Calculated properties

Task: estimate the LAK result for Ti₂Co (I4/mmm).
Answer: magnetic moment per atom 0.16 μ_B/atom

Q: What does DFT (PBEsol) give for RuCoPbO6 (P312)?
A: The magnetic moment per atom is 0.11 μ_B/atom.

Q: What does AM05+U give for Cu2NiSiO4 (P2/m) (-1.6% uniaxial strain along [001])?
A: The magnetic moment per atom is 0.25 μ_B/atom.

Q: What does PBEsol+SOC give for ZrTiV₂S₈ (C2/m)?
A: The magnetic moment per atom is 0.16 μ_B/atom.

Task: estimate the DFT (LDA) result for LiNiBr₄ (I4̄).
Answer: magnetic moment per atom 0.00 μ_B/atom

Q: What does rev-vdW-DF2+SOC give for Mn₂SnS₄ (Cmmm)?
A: The magnetic moment per atom is 0.00 μ_B/atom.

Q: What does DFT (r2SCAN) give for Mo₂AlSb₃ (P4̄m2)?
A: The magnetic moment per atom is 0.27 μ_B/atom.

Task: estimate the rev-vdW-DF2+SOC result for VNi₂Si₂ (I4/mmm).
Answer: magnetic moment per atom 0.19 μ_B/atom

Q: What does TASK give for NiO₂F₂ (P1̄) (on the lattice of PdO2F2)?
A: The magnetic moment per atom is 0.00 μ_B/atom.

Task: estimate the r2SCAN+rVV10 result for Ba₂MnTeO₆ (Fm3̄m) (-1.5% biaxial strain in the (001) plane) (remark: not the ground state).
Answer: magnetic moment per atom 0.50 μ_B/atom

Task: estimate the LAK result for TiFeNiAl (F4̄3m) (+3% biaxial strain in the (001) plane).
Answer: magnetic moment per atom 0.25 μ_B/atom

Q: What does rSCAN give for Na₂MnSnI₆ (R3)?
A: The magnetic moment per atom is 0.50 μ_B/atom.

Q: What does LDA (VWN) give for RuPt3Ni2 (P3m1)?
A: The magnetic moment per atom is 0.29 μ_B/atom.

Task: estimate the DFT (LDA) result for FeIr₅ (Cmmm) (+2.4% uniaxial strain along [100]).
Answer: magnetic moment per atom 0.00 μ_B/atom

Q: What does r2SCAN+SOC give for TaNi (P4/mmm) (on the lattice of TaPt)?
A: The magnetic moment per atom is 0.12 μ_B/atom.

Task: estimate the DFT (PBEsol) result for hcp Co (P63/mmc).
Answer: magnetic moment per atom 1.57 μ_B/atom
In the lab, Co (P63/mmc) shows a saturation moment per atom of 1.72 μB (from saturation magnetisation).